1. tetragonal Cd2Ga2Y (space group I4/mmm): MS-PBEl calculated Eg 0.00 eV
2. L12 Pd3Sn (space group Pm-3m): hybrid DFT (HSE06) calculated Eg 0.00 eV